Simulation summary

SrTiO3 (strontium titanium oxide) [R3m], fixed BaTiO3 cell by PBEsol -> calculated band gap 2.40 eV [measured: unstrained SrTiO3 (cubic perovskite, Pm-3m): band gap 3.1 eV]
Ta3VO10 (tantalum vanadium oxide) [Pm] by GLLB-SC (remark: doubtful) -> hole mass (harmonic mean over directions) 3.702 m_e
Ge2Sb2SeTe4 [Cm] by r²SCAN -> shortest distance from Se to its first shell of neighbours 2.620 Å, longest distance from Se to its first shell of neighbours 3.482 Å
InBN2 [P-4m2] by PBE -> shear modulus (Hill average) 109.6 GPa, Young's modulus (Hill average) 278.8 GPa, elastic constant C11 372.3 GPa, elastic constant C12 70.13 GPa, elastic constant C13 140.3 GPa